Simulation summary

hybrid DFT (HSE06) run on S2Se2SnTa (space group P-3m1) finished: DOS within ~0.2 eV of E_F = 0.316 states/eV per atom
DFT-PBEsol run on FeGaSn (space group Pmmm) (remark: not the ground state; doubtful) finished: mean atomic volume = 17 A^3/atom
AM05 run on NiSe3Sr (space group P63mc) (remark: doubtful) finished: formation enthalpy = -0.8 eV atom⁻¹
N12 run on GeMo2Nb4Si3Zr2 (space group C2) finished: DOS within ~0.4 eV of E_F = 0.759 states/eV per atom
DFT-PBEsol run on AlMgPd6 (space group P4/mmm) (remark: without LO-TO splitting) finished: maximum zone-center phonon frequency (no LO-TO splitting) = 267 cm^-1
GW (G₀W₀@HSE06) run on Li3NbO8 (space group I-42m) finished: computed bandgap energy = 6.2 eV
hybrid DFT (HSE06) run on CdSSe5Zn5 (space group P3m1), uniaxially strained by -2.4% along [11-20], zero transverse strain finished: computed bandgap energy = 2.3 eV
r2SCAN+rVV10 run on Ca2MoRuO6 (space group C2/m) finished: DOS within ~0.2 eV of E_F = 0.502 states/eV per atom
r2SCAN+D3(BJ) run on fluorite-type plumbic oxide (remark: doubtful: it includes the strain energy of another functional's geometry) finished: energy relative to the rutile phase = 104.4 meV per atom
MACE-MPA-0 (machine-learned potential) run on Zr3NbAl2C2 (space group P-6m2) finished: mean atomic volume = 17 A^3/atom
hybrid DFT (HSE06) run on MgZnS2 (space group P-4m2), +0.75% biaxial strain in the (001) plane finished: lowest ω_opt(Γ) (< 0 if imaginary) = 109.1 cm^-1
hybrid DFT (HSE06) run on Sc3Ag3Te2Se4 (space group C2/m), +1.12% shear strain between [001] and [010] finished: computed bandgap energy = 1.3 eV